## Ta3W2Mo3 in Immm, ε_[010] = +2.4%, uniaxial
OFR2 results
computed band gap: 0.00 eV

## Cu2CoAl3 in P4/mmm
v2-sregTM results
net magnetic moment: 0.12 μB/atom